| crystal | system | method | remark | result |
|---|---|---|---|---|
| O vacancy holding one H in amorphous Ga-Zn oxide (Ga:Zn = 1:5) | average over sites | HSE06 + transition-state theory with r²SCAN prefactors | a learned potential made the glass; not checked against measurements | log10 of the rate in Hz at 100 °C for the lowest-barrier hop that takes H off a metal and into a hydroxyl, charge +1 -3.9; log10 of the rate in Hz at 250 °C for the lowest-barrier hop that takes H off a metal and into a hydroxyl, charge +1 1.0; log10 of the rate in Hz at 400 °C for the lowest-barrier hop that takes H off a metal and into a hydroxyl, charge +1 3.7 |
| thermal ALD of Ru on Ru(10-15) from Ru(acac)3, then H2O | doses: 10 Pa for 2 s then 100 Pa for 10 s, with 5 s purges, acac: acetylacetonate | a mean-field microkinetic model on optB88-vdW//rev-vdW-DF2 (worse than guessing on published processes) | this model missed its lab check; every site acts as a step edge in the model; the precursor already loosens a ligand as it lands; the model has no sink for the precursor's carbon, so any that stays limits growth | minimum ALD-window substrate temperature (50–400 °C scanned) 225 °C |